| compound | symmetry | system | functional | remark | result | observed |
|---|---|---|---|---|---|---|
| Al2SrP2 | P63/mmc, hexagonal | - | GGA-PBEsol | - | formation energy -0.7 eV per atom | - |
| AgPdSr2 | R3m, rhombohedral | - | HSE | without LO-TO splitting | highest Γ-point phonon frequency 170 1/cm | - |
| aluminum orthoniobate (AlNbO4) | P2/c, monoclinic | - | GGA-PBEsol | - | static dielectric constant κ 23 | AlNbO4 (C2/m): static permittivity = 12 (ceramic, at microwave frequency) |
| IrC | P63/mmc, hexagonal | at the lattice parameters of IrB | GGA-PBEsol | - | calculated bandgap energy 0.0 eV | - |
| Ge3Si5 | R3m | -1.6% uniaxial strain along [0001] | HSE12s | without LO-TO splitting | highest Γ-point phonon frequency 512 1/cm | - |
| AuLaSe2 | C2/m, monoclinic | -2% (001) biaxial strain | SevenNet-0 (machine-learned potential) | - | mean atomic volume 30 Å³ per atom | - |
| Sc2SbBi | P63/mmc | +1% biaxial strain in the (0001) plane | r²SCAN | - | calculated bandgap energy 0.0 eV | - |
| V2LuYO8 | I-4, tetragonal | - | SevenNet-0 (machine-learned potential) | - | wavenumber of the lowest-lying optical phonon at the Brillouin zone centre (negative if imaginary) 109.6 1/cm | - |
| ordered Sn0.875Ge0.125AsSe | P2, monoclinic | - | DFT-LDA | - | mean atomic volume 27 Å³ per atom | - |
| Al4NP2As | R3m, rhombohedral | at the lattice parameters of Ga4NP2As | r2SCAN0 | - | calculated bandgap energy 1.5 eV | - |
| CaRaSe2 | R-3m, rhombohedral | at the lattice parameters of RaPbSe2 | HSE | - | calculated bandgap energy 2.9 eV | - |
| CoMo | P4/mmm, tetragonal | +1% (001) biaxial strain | HSE | - | calculated bandgap energy 0.0 eV | - |
| Al2InB2N5 | Imm2, orthorhombic | +1.5% [001] uniaxial strain | SOGGA11 | - | calculated bandgap energy 2.0 eV | - |
| Li2CsSb | Pmmn, orthorhombic | - | GGA-PBEsol | - | CBM effective mass 0.24 m_0 | - |
| BeHgS2 | P-4m2 | -2.25% uniaxial strain along [001], other dimensions held | HSE | - | calculated Eg (direct) 2.094 eV | - |
| TaMoN2 | Pmma | - | GGA-PBEsol | - | intrinsic resistivity at 300 K 25 μΩ·cm | - |
| AuAg | P4/nmm | - | WC | - | calculated bandgap energy 0.0 eV | - |
| PdAuZn | Cm | -0.75% biaxial strain in the (001) plane | DFT-LDA | - | mean atomic volume 14 Å³ per atom | - |
| Ag4CaP2 | Cmmm, orthorhombic | -0.8% (001) biaxial strain | r²SCAN | - | wavenumber of the lowest-lying optical phonon at the Brillouin zone centre (negative if imaginary) 74.50 1/cm | - |
| wurtzite AlP | P63mc | -1% biaxial strain in the (0001) plane | GGA-PBEsol | - | mean atomic volume 20 Å³ per atom | - |
| Ti2ZrY3N6 | C2/m, monoclinic | - | GGA-PBEsol | - | formation energy -1.8 eV per atom | - |
| Hg6MgTe7 | R3m, rhombohedral | ε = +1.6% along [0001], all other strain components zero | r²SCAN | without LO-TO splitting | highest Γ-point phonon frequency 248 1/cm | - |
| Y10BC | C2/m | - | SevenNet-l3i5 (machine-learned potential) | doubtful: the cell and its end members may not have kept one structure | Y5C–Y5B mixing energy (R-3m endmembers as reference) -10.11 meV/atom | - |
| Al2CuIr | P4/mmm, tetragonal | - | GAM | - | mean atomic volume 13 Å³ per atom | - |
| FePdOTe | P4/nmm, tetragonal | -1% [110] uniaxial strain | GGA-PBEsol | - | a 3.857 angstrom; c lattice constant 8.303 angstrom; volumetric mass density 8.226 g/cm³; average nearest-neighbor distance 2.318 angstrom; shortest Fe–neighbor distance in the first coordination shell 1.930 angstrom; longest Fe–X distance (X = first-shell neighbor) 1.930 angstrom | - |
| ZnTlF3 | Pm-3m, cubic | - | TASK | doubtful | harmonic average of the effective mass of holes over crystal directions 1.874 m_0 | - |
| TaVTiS6 | P3m1, trigonal | - | rVV10 | - | electronic density of states near the Fermi level (within about 0.2 eV) 0.442 states/eV per atom; spin polarisation in the vicinity of the Fermi level 27.68 %; maximum atom-resolved spin moment 1.024 Bohr magnetons | - |
| zinc telluride (ZnTe) | - | - | r²SCAN | - | a 6.112 angstrom; volumetric mass density 5.613 g/cm³; average nearest-neighbor distance 2.647 angstrom; shortest distance between zinc and a neighbouring atom 2.647 angstrom | a = 6.09 Å (zincblende, 300 K), density = 5.51 g/cm³ (cubic, 298 K) |
| ordered AgGaS1.5Te0.5 | P3m1, trigonal | - | LAK | - | electronic density of states near the Fermi level (within about 0.2 eV) 0.270 states/eV per atom | - |
| BaCsN3O6 | R3, rhombohedral | - | GGA-PBEsol | - | bulk modulus B 16 GPa | - |
| AlMgAu6 | Fm-3m, cubic | - | GGA-PBEsol | - | formation energy -0.3 eV per atom | - |
| D019 Co3Mo | - | - | DFT-LDA | - | electronic density of states near the Fermi level (within about 0.2 eV) 1.028 states/eV per atom; maximum atom-resolved spin moment 0.001 Bohr magnetons | - |